formula; symmetry; theory; formation energy from the elements [eV/atom]
SrLa₄HgSe₈; #82; PET-MAD-S 1.6 (machine-learned potential); -2.01
Al₂NBr; #187; LDA; -0.74
ZnP4; P21/c; SevenNet-l3i5 (machine-learned potential); -0.12
Sn₂GeC; #6; WC; 0.53